DFT results

- LiYTeSe (R3m): r2SCAN+rVV10 D_calc 4.91 g/cm³, energy above the convex hull of competing phases 16 meV per atom, E_coh 4.52 eV atom⁻¹